Simulation summary

amorphous In-Ga-Zn oxide (In:Ga:Zn = 5:1:3), In atom (bonded to 5 O at 2.06 to 2.53 Å), defect-free, quenched sample 2 by r2SCAN with semicore states (remark: such values missed their lab check, which had only other elements; a learned potential made the glass) → C_Q(¹¹⁵In) 301 MHz
gas-phase ion-pair formation e⁻ + SnMe(SiH3) → Sn(SiH3)⁺ + CH3⁻ + e⁻ by PBE0-D3(BJ)//ωB97X-D3(BJ) (remark: not checked against measurements) → thermochemical onset at 0 K 9.47 eV
the gas-phase dissociation MoCl2Br → MoCl2 + Br by B2GP-PLYP-D3(BJ)//ωB97X-D3(BJ) (remark: not checked against measurements) → bond dissociation energy at 0 K 3.43 eV
amorphous Ta2O5 with 4.7 OH per nm², reaction O-H* + Ru(tmm)(CO)3 → O-Ru(CO)3(tmm·H)* (Ru(tmm)(CO)3 = tricarbonyl(trimethylenemethane)ruthenium) at a full inhibitor layer of acetylacetone (enol) (bound by Hacac + OH* → C5H7O2* + H2O; 3.1 per nm²), less one molecule per cell,, 1.27 nm² cell by r2SCAN+rVV10 (remark: one patch of a glass that a learned potential made; the slab has a lower form) → interatomic distance between the reacting hydrogen and carbon atoms at the transition state 1.26 angstrom, interatomic distance between the reacting ruthenium and oxygen atoms at the transition state 3.20 angstrom, interatomic distance between the reacting oxygen and hydrogen atoms at the transition state 1.49 angstrom, interatomic distance between the reacting ruthenium and carbon atoms at the transition state 2.46 angstrom
Mo(C2H5)I3(ads) → Mo(C2H4)I3(ads) + H(ads) on the Mo(110) surface by harmonic transition-state theory on rev-vdW-DF2 (remark: this method missed its lab check on barriers) → base-10 logarithm of the forward reaction rate constant in s⁻¹ at 200 °C 7.3, base-10 logarithm of the forward reaction rate constant in s⁻¹ at 300 °C 8.2, base-10 logarithm of the forward reaction rate constant in s⁻¹ at 400 °C 8.8, 300 °C reverse rate constant per site at unit coverages, log10(k/s⁻¹) 1.4
bare α-Al2O3(0001), ordered monolayer of the phosphonic acid C6H6F9O3P (R-PO(OH)2 → RPO3H* + H*, R = 1H,1H,2H,2H-perfluorohexyl, H* on a surface anion), 2.04 molecules per nm², 2 per cell by r2SCAN+rVV10 on rev-vdW-DF2 geometries (remark: this kind of calculation missed its lab check; such changes were mostly too negative; protons moved, so the layer isn't quite the equation's product; includes a rearrangement of the surface) → work function change upon coating (vacuum level shift, no band bending) 0.37 eV
rearranged form of amorphous SiO2 with OH, then modified (added HF: 0.7 per nm²), recoil ejection of F from the surface, kick along the outward normal to the F atom, which has 1 F-Si bond to the surface and lies 1.47 Å below the highest atom, 1.45 nm² cell at 0 K by RPBE on r2SCAN geometries (remark: not checked against measurements; a learned potential made the glass) → energy cost of removing a neutral fluorine atom with all atomic positions fixed 6.78 eV
the gas-phase ion-pair formation e⁻ + SnHCl2 → SnCl2⁺ + H⁻ + e⁻ by PBE0-D3(BJ)//ωB97X-D3(BJ) (remark: not checked against measurements) → thermochemical onset at 0 K 10.29 eV